With MS1, we obtain for Br substituting for O (site 4 of 4) in TiVO4 (space group P21/m) (1 in 16) a net spin magnetic moment per cell of 5 Bohr magnetons and a highest spin magnetic moment among all atomic sites of 1.603 Bohr magnetons. Calculations on S on the Cl site (S_{Cl}) (site 2 of 2) in NiCl2 (space group #186) (site fraction 1/16) with MGGAC yield a net spin magnetic moment per cell of 14.99 Bohr magnetons and a highest spin magnetic moment among all atomic sites of 1.638 Bohr magnetons. With vdW-DF-cx, we obtain for Cd on the Cu site (Cd_{Cu}) in 2H-YCuO2 (site fraction 1/8) a net spin magnetic moment per cell of 0.938 Bohr magnetons and a highest spin magnetic moment among all atomic sites of 0.320 Bohr magnetons. With HSE06, we obtain for Fe on the vanadium site (Fe_{V}) in ZrTi3V2C6 (space group #12) (site fraction 1/6) (remark: doubtful) a net spin magnetic moment per cell of 4.108 Bohr magnetons.